Simulation summary

With PET-MAD-S 1.6 (machine-learned potential), we obtain for AlGaCuHf (Pmmm, orthorhombic) a polycrystalline shear modulus in the Voigt-Reuss-Hill approximation of 65.28 GPa, an E_VRH of 163.8 GPa, an isotropic Poisson ratio (VRH) of 0.255, a polycrystalline longitudinal elastic wave velocity vl of 4.679 km/s, an isotropic aggregate VS of 2.685 km/s and a Debye temperature (elastic) of 355.9 K.